Calculated properties

Task: estimate the SevenNet-l3i5 (machine-learned potential) result for In substituting for Cd in chalcopyrite CdGeP2 in I-42d (1 in 8).
Answer: substitutional energy -0.06 eV

Q: What does DFT-PBE give for Cd_{Al} in C16 Al2Cu (1 in 16)?
A: The substitutional energy is 0.65 eV.

Q: What does PET-MAD-S 1.6 (machine-learned potential) give for Pb substituting for Si in SnSiC2 in R3m (1 in 7)?
A: The substitutional energy is 2.95 eV.

Q: What does PET-OMat-S (machine-learned potential) give for Bi substituting for Te in CdHgSTe in R3m (1 in 7)?
A: The substitutional energy is 1.65 eV.

Task: estimate the PET-OMat-S (machine-learned potential) result for Ge_{Al} (next to 9 Al and 5 Ru) in Ru2Al3 intermetallic in I4/mmm, tetragonal (1 in 15).
Answer: substitutional energy 0.31 eV

Q: What does DFT-PBEsol give for Te_{S} (site 5 of 6) in MgZn2S3 (magnesium zinc sulfide) in P3m1, trigonal (1 in 24)?
A: The substitutional energy is 1.89 eV.

Task: estimate the DFT-r2SCAN result for Si_{Ga} (site 2 of 2) in MgGa2GeN4 in I-4, tetragonal (1 in 10).
Answer: substitutional energy 0.11 eV

Task: estimate the SevenNet-0 (machine-learned potential) result for F_{O} (6-fold site) in A-La2O3 (under +1.5% of biaxial strain in the (0001) plane, 1 in 18).
Answer: substitutional energy -0.49 eV